## rhombohedral ordered Cd$_{0.2}$Zn$_{0.8}$S$_{0.4}$Se$_{0.6}$ in R3m, No. 160, (0001) biaxial strain, ε = -2.4%
HSE06 results
calculated band gap: 2.32 eV

## hexagonal AsC$_{2}$Hf$_{4}$Se in P$\bar{6}$m2, No. 187, (0001) biaxial strain, ε$_{∥}$ = -2.25%, ε$_{⊥}$ = 0
PBEsol results
calculated band gap: 0.00 eV

## orthorhombic ordered AlP$_{0.5}$As$_{0.5}$ in Pmn2$_{1}$, No. 31, uniaxial [010] strain of +1.2%
evGW0@r2SCAN results
calculated smallest direct gap: 2.553 eV

## half-Heusler HfPbPt
PBEsol results
bulk modulus: 141 GPa

## Sr2Zn2GeSn in P-6m2
HSE12s results
lowest optical phonon at the zone centre (negative if imaginary): 66.86 cm⁻¹

## tetragonal RhTi$_{4}$Zn in P4/nmm, No. 129, under 8 GPa pressure
BLYP results
density of states within about 0.4 eV of the Fermi level: 0.755 states/eV per atom

## monoclinic La$_{3}$O$_{6}$Sc$_{2}$Y in C2/m, No. 12, uniaxial [001] strain of +1%
r2SCAN results
volume: 20.0 Å³/atom

## orthorhombic ordered Cd$_{0.5}$Hg$_{0.5}$S in Pna2$_{1}$, No. 33, (001) biaxial strain, ε = +0.75%
PBEsol+D3(BJ) results
calculated smallest direct gap: 0.246 eV

## C2HCl5 in Pnma, at 1 GPa
HSE06+D3 results
calculated band gap: 6.25 eV

## tetragonal AuC$_{4}$Cs$_{2}$Cu in P4/mmm, No. 123
HSE06 results
calculated smallest direct gap: 2.767 eV

## cubic LiLuRhSb in F$\bar{4}$3m, No. 216, in the unit cell of LiScRhSb
PBEsol results
mean electron effective mass: 0.39 m_e

## trigonal Co$_{5}$Ni$_{3}$Pt$_{2}$ in P3m1, No. 156, under 5 GPa pressure
PBEsol results
volume: 11.4 Å³/atom

## cubic CoLaZn$_{3}$ in Pm$\bar{3}$m, No. 221, under 15 GPa pressure
r2SCAN results
remark: doubtful
net magnetic moment: 0.14 μB/atom

## monoclinic AsInS in C2/m, No. 12
r2SCAN+D3(BJ) results
mean electron effective mass: 0.21 m_e

## monoclinic Ag$_{2}$CO$_{3}$, uniaxial [100] strain of +0.75%
r2SCAN results
longest distance from C to its first shell of neighbours: 1.301 Å
mean transverse strain: -0.184 %

## orthorhombic Co$_{2}$La$_{2}$O$_{5}$ in Pbam, No. 55
r2SCAN results
density of states within about 0.4 eV of the Fermi level: 0.418 states/eV per atom
spin polarisation near the Fermi level: -62.22 %
largest spin moment on one atom: 2.192 μB

## Ba2Al2O5 in P4/mmm
PBE0 results
calculated smallest direct gap: 3.403 eV

## triclinic Al$_{4}$As$_{3}$B$_{2}$N$_{2}$P in P1, No. 1, under 5 GPa pressure
PBEsol results
reflectance at 589 nm: 33.31 %
refractive index at 589 nm: 3.708
extinction coefficient at 589 nm: 0.278
refractive index at 193 nm: 2.030
extinction coefficient at 193 nm: 2.717

## hexagonal BN in P$\bar{6}$m2, No. 187
HLE16 results
remark: doubtful
mean electron effective mass: 1.44 m_e

## tetragonal Co$_{4}$TaTi$_{5}$ in P4/mmm, No. 123
SevenNet-0 (machine-learned potential) results
remark: doubtful: it relaxed to a cell whose proportions differ from the given one's by over 8%
lowest optical phonon at the zone centre (negative if imaginary): 45.93 cm⁻¹

## triclinic C$_{14}$H$_{14}$N$_{4}$O$_{6}$ in P$\bar{1}$, No. 2, under 3 GPa pressure
GW (G0W0 from PBE) results
calculated smallest direct gap: 4.286 eV

## Ta4Ga3Al in Pmm2, +0.5% uniaxial strain along [001]
r2SCAN results
density of states within about 0.2 eV of the Fermi level: 0.224 states/eV per atom
energy relative to the unstrained cell: 0.308 meV/atom
uniaxial stress, positive in tension: 1.183 GPa

## tetragonal AuEuGeZn$_{2}$ in I4mm, No. 107
HSE06 results
net magnetic moment: 1.43 μB/atom

## Sc2PdSi2 in C2/m, -1.2% uniaxial strain along [001]
HSE06 results
volume: 17.1 Å³/atom

## orthorhombic HfO$_{4}$Si in Cmmm, No. 65
WC results
mean electron effective mass: 0.52 m_e

## orthorhombic GeZn$_{3}$ in Immm, No. 71
BEEF-vdW results
density of states within about 0.4 eV of the Fermi level: 0.296 states/eV per atom

## orthorhombic Ga$_{2}$Po$_{4}$Zn in Aem2, No. 39
PBEsol results
density: 7.634 g/cm³
mean distance to the nearest neighbour: 2.722 Å
lattice constant a: 8.653 Å
lattice constant b: 8.623 Å
lattice constant c: 12.14 Å

## tetragonal Al$_{5}$NbRh in P4/mmm, No. 123
SOGGA results
lowest optical phonon at the zone centre (negative if imaginary): 151.6 cm⁻¹

## NbMo2CrN2 in P4mm
PBEsol+DMFT results
largest lasting moment of a d shell in the paramagnet: 2.080 μB
largest instantaneous moment of a d shell: 2.659 μB

## orthorhombic BaIn$_{2}$Ir in Cmcm, No. 63, under 3 GPa pressure
HSE06 results
calculated band gap: 0.00 eV

## orthorhombic AlGaO$_{3}$ in Cmc2$_{1}$, No. 36
rev-vdW-DF2 results
volume: 10.1 Å³/atom

## rhombohedral C$_{4}$F$_{6}$ in R$\bar{3}$m, No. 166, under 4.5 GPa pressure
HSE06+BSE results
binding energy of the lowest direct exciton: 4.298 eV
energy of the lowest bright exciton: 6.209 eV
refractive index at 589 nm with excitons: 1.563